{"formula": "an isolated pair of neutral Sc and Cu atoms", "case": "lowest electronic state found", "xc": "scalar-relativistic r2SCAN", "energy separation of the two lowest-lying electronic configurations found at an internuclear distance of 1.6 Å [eV]": 0.02, "energy separation of the two lowest-lying electronic configurations found at an internuclear distance of 1.8 Å [eV]": 0.11, "energy separation of the two lowest-lying electronic configurations found at an internuclear distance of 2 Å [eV]": 0.01, "energy separation of the two lowest-lying electronic configurations found at an internuclear distance of 2.2 Å [eV]": 0.11}
{"formula": "two-atom system of uncharged Y and Bi in free space", "case": "lowest-lying electronic state obtained", "xc": "scalar-relativistic r2SCAN", "energy separation of the two lowest-lying electronic configurations found at an internuclear distance of 2.4 Å [eV]": 0.62, "energy separation of the two lowest-lying electronic configurations found at an internuclear distance of 2.6 Å [eV]": 0.39}
{"formula": "two-atom system of uncharged Cd and Re in free space", "case": "lowest-lying electronic state obtained", "xc": "scalar-relativistic r2SCAN", "energy separation of the two lowest-lying electronic configurations found at an internuclear distance of 1.8 Å [eV]": 0.28, "energy separation of the two lowest-lying electronic configurations found at an internuclear distance of 2 Å [eV]": 0.20, "energy separation of the two lowest-lying electronic configurations found at an internuclear distance of 2.2 Å [eV]": 0.24, "energy separation of the two lowest-lying electronic configurations found at an internuclear distance of 2.4 Å [eV]": 0.07, "energy separation of the two lowest-lying electronic configurations found at an internuclear distance of 2.6 Å [eV]": 0.11, "energy separation of the two lowest-lying electronic configurations found at an internuclear distance of 2.8 Å [eV]": 0.32}
{"formula": "two-atom system of uncharged He and Y in free space", "case": "lowest-lying electronic state obtained", "xc": "scalar-relativistic r2SCAN", "energy separation of the two lowest-lying electronic configurations found at an internuclear distance of 0.7 Å [eV]": 0.37, "energy separation of the two lowest-lying electronic configurations found at an internuclear distance of 0.8 Å [eV]": 0.16, "energy separation of the two lowest-lying electronic configurations found at an internuclear distance of 0.9 Å [eV]": 0.03, "energy separation of the two lowest-lying electronic configurations found at an internuclear distance of 1 Å [eV]": 0.04, "energy separation of the two lowest-lying electronic configurations found at an internuclear distance of 1.1 Å [eV]": 0.10, "energy separation of the two lowest-lying electronic configurations found at an internuclear distance of 1.2 Å [eV]": 0.15}
{"formula": "two-atom system of uncharged Se and Ru in free space", "case": "lowest-lying electronic state obtained", "xc": "scalar-relativistic r2SCAN", "energy separation of the two lowest-lying electronic configurations found at an internuclear distance of 1 Å [eV]": 0.73, "energy separation of the two lowest-lying electronic configurations found at an internuclear distance of 1.1 Å [eV]": 0.03, "energy separation of the two lowest-lying electronic configurations found at an internuclear distance of 1.2 Å [eV]": 0.08, "energy separation of the two lowest-lying electronic configurations found at an internuclear distance of 1.3 Å [eV]": 0.34, "energy separation of the two lowest-lying electronic configurations found at an internuclear distance of 1.4 Å [eV]": 0.49, "energy separation of the two lowest-lying electronic configurations found at an internuclear distance of 1.5 Å [eV]": 0.42}
{"formula": "two-atom system of uncharged Sc and Ga in free space", "case": "lowest-lying electronic state obtained", "xc": "scalar-relativistic r2SCAN", "energy separation of the two lowest-lying electronic configurations found at an internuclear distance of 1.4 Å [eV]": 0.63, "energy separation of the two lowest-lying electronic configurations found at an internuclear distance of 1.5 Å [eV]": 0.48, "energy separation of the two lowest-lying electronic configurations found at an internuclear distance of 1.6 Å [eV]": 0.27, "energy separation of the two lowest-lying electronic configurations found at an internuclear distance of 1.8 Å [eV]": 0.22, "energy separation of the two lowest-lying electronic configurations found at an internuclear distance of 2 Å [eV]": 0.01, "energy separation of the two lowest-lying electronic configurations found at an internuclear distance of 2.2 Å [eV]": 0.08}
{"formula": "two-atom system of uncharged Mg and Sc in free space", "case": "lowest-lying electronic state obtained", "xc": "scalar-relativistic r2SCAN", "energy separation of the two lowest-lying electronic configurations found at an internuclear distance of 1.2 Å [eV]": 0.81, "energy separation of the two lowest-lying electronic configurations found at an internuclear distance of 1.3 Å [eV]": 0.55, "energy separation of the two lowest-lying electronic configurations found at an internuclear distance of 1.4 Å [eV]": 0.29, "energy separation of the two lowest-lying electronic configurations found at an internuclear distance of 1.6 Å [eV]": 0.04, "energy separation of the two lowest-lying electronic configurations found at an internuclear distance of 1.8 Å [eV]": 0.25, "energy separation of the two lowest-lying electronic configurations found at an internuclear distance of 2 Å [eV]": 0.53}
{"formula": "two-atom system of uncharged Be and In in free space", "case": "lowest-lying electronic state obtained", "xc": "scalar-relativistic r2SCAN", "energy separation of the two lowest-lying electronic configurations found at an internuclear distance of 0.25 Å [eV]": 0.27, "energy separation of the two lowest-lying electronic configurations found at an internuclear distance of 0.3 Å [eV]": 0.70, "energy separation of the two lowest-lying electronic configurations found at an internuclear distance of 0.6 Å [eV]": 0.59, "energy separation of the two lowest-lying electronic configurations found at an internuclear distance of 1.6 Å [eV]": 0.81, "energy separation of the two lowest-lying electronic configurations found at an internuclear distance of 1.8 Å [eV]": 0.29, "energy separation of the two lowest-lying electronic configurations found at an internuclear distance of 2 Å [eV]": 0.19}
{"formula": "two-atom system of uncharged K and Ge in free space", "case": "lowest-lying electronic state obtained", "xc": "scalar-relativistic r2SCAN", "energy separation of the two lowest-lying electronic configurations found at an internuclear distance of 0.25 Å [eV]": 0.95, "energy separation of the two lowest-lying electronic configurations found at an internuclear distance of 0.3 Å [eV]": 0.05, "energy separation of the two lowest-lying electronic configurations found at an internuclear distance of 0.4 Å [eV]": 0.36, "energy separation of the two lowest-lying electronic configurations found at an internuclear distance of 0.45 Å [eV]": 0.49, "energy separation of the two lowest-lying electronic configurations found at an internuclear distance of 0.5 Å [eV]": 0.30, "energy separation of the two lowest-lying electronic configurations found at an internuclear distance of 0.8 Å [eV]": 0.55}
{"formula": "two-atom system of uncharged Si and Pt in free space", "case": "lowest-lying electronic state obtained", "xc": "scalar-relativistic r2SCAN", "energy separation of the two lowest-lying electronic configurations found at an internuclear distance of 1 Å [eV]": 0.43, "energy separation of the two lowest-lying electronic configurations found at an internuclear distance of 1.1 Å [eV]": 0.78, "energy separation of the two lowest-lying electronic configurations found at an internuclear distance of 1.2 Å [eV]": 0.20, "energy separation of the two lowest-lying electronic configurations found at an internuclear distance of 1.3 Å [eV]": 0.81}
{"formula": "two-atom system of uncharged C and As in free space", "case": "lowest-lying electronic state obtained", "xc": "scalar-relativistic r2SCAN", "energy separation of the two lowest-lying electronic configurations found at an internuclear distance of 0.125 Å [eV]": 1, "energy separation of the two lowest-lying electronic configurations found at an internuclear distance of 0.15 Å [eV]": 0.72, "energy separation of the two lowest-lying electronic configurations found at an internuclear distance of 0.2 Å [eV]": 0.31, "energy separation of the two lowest-lying electronic configurations found at an internuclear distance of 0.25 Å [eV]": 0.09, "energy separation of the two lowest-lying electronic configurations found at an internuclear distance of 0.35 Å [eV]": 0.34, "energy separation of the two lowest-lying electronic configurations found at an internuclear distance of 0.4 Å [eV]": 0.75}
{"formula": "two-atom system of uncharged Al and Sn in free space", "case": "lowest-lying electronic state obtained", "xc": "scalar-relativistic r2SCAN", "energy separation of the two lowest-lying electronic configurations found at an internuclear distance of 0.3 Å [eV]": 0.60, "energy separation of the two lowest-lying electronic configurations found at an internuclear distance of 0.45 Å [eV]": 0.37, "energy separation of the two lowest-lying electronic configurations found at an internuclear distance of 0.5 Å [eV]": 0.33, "energy separation of the two lowest-lying electronic configurations found at an internuclear distance of 0.6 Å [eV]": 0.72, "energy separation of the two lowest-lying electronic configurations found at an internuclear distance of 0.9 Å [eV]": 0.52, "energy separation of the two lowest-lying electronic configurations found at an internuclear distance of 1 Å [eV]": 0.03}
{"formula": "two-atom system of uncharged Ba and W in free space", "case": "lowest-lying electronic state obtained", "xc": "scalar-relativistic r2SCAN", "energy separation of the two lowest-lying electronic configurations found at an internuclear distance of 0.4 Å [eV]": 0.26, "energy separation of the two lowest-lying electronic configurations found at an internuclear distance of 0.6 Å [eV]": 0.93, "energy separation of the two lowest-lying electronic configurations found at an internuclear distance of 0.7 Å [eV]": 0.04, "energy separation of the two lowest-lying electronic configurations found at an internuclear distance of 1.2 Å [eV]": 0.34, "energy separation of the two lowest-lying electronic configurations found at an internuclear distance of 1.3 Å [eV]": 0.69, "energy separation of the two lowest-lying electronic configurations found at an internuclear distance of 1.4 Å [eV]": 0.02}
{"formula": "an isolated pair of neutral He and Zr atoms", "case": "lowest electronic state found", "xc": "scalar-relativistic r2SCAN", "energy separation of the two lowest-lying electronic configurations found at an internuclear distance of 0.35 Å [eV]": 0.90, "energy separation of the two lowest-lying electronic configurations found at an internuclear distance of 0.4 Å [eV]": 0.86, "energy separation of the two lowest-lying electronic configurations found at an internuclear distance of 0.45 Å [eV]": 0.82, "energy separation of the two lowest-lying electronic configurations found at an internuclear distance of 0.5 Å [eV]": 0.53, "energy separation of the two lowest-lying electronic configurations found at an internuclear distance of 0.6 Å [eV]": 0.09, "energy separation of the two lowest-lying electronic configurations found at an internuclear distance of 0.7 Å [eV]": 0.18}
{"formula": "an isolated pair of neutral B and Ga atoms", "case": "lowest electronic state found", "xc": "scalar-relativistic r2SCAN", "energy separation of the two lowest-lying electronic configurations found at an internuclear distance of 1.8 Å [eV]": 0.82}
{"formula": "two-atom system of uncharged La and Tl in free space", "case": "lowest-lying electronic state obtained", "xc": "scalar-relativistic r2SCAN", "energy separation of the two lowest-lying electronic configurations found at an internuclear distance of 0.7 Å [eV]": 0.42, "energy separation of the two lowest-lying electronic configurations found at an internuclear distance of 0.8 Å [eV]": 0.34, "energy separation of the two lowest-lying electronic configurations found at an internuclear distance of 0.9 Å [eV]": 0.12, "energy separation of the two lowest-lying electronic configurations found at an internuclear distance of 1 Å [eV]": 0.02, "energy separation of the two lowest-lying electronic configurations found at an internuclear distance of 1.1 Å [eV]": 0.70, "energy separation of the two lowest-lying electronic configurations found at an internuclear distance of 1.2 Å [eV]": 1}